Formula & Functional & Remark & lg(k_fwd/s⁻¹) at 200 °C & lg(k_fwd/s⁻¹) at 300 °C & lg(k_fwd/s⁻¹) at 400 °C & log10 of the reverse rate constant in s⁻¹ at 300 °C, per site at unit coverages & Base-10 logarithm of the reactive sticking coefficient at 300 °C \\
\hline
SiCl3F(a) → SiCl2F(a) + Cl(a) on CoSi2(110)-Co/Si & harmonic transition-state theory on rev-vdW-DF2 & this method missed its lab check on barriers & 7.2 & 8.0 & 8.6 & 0.3 & -4.9 \\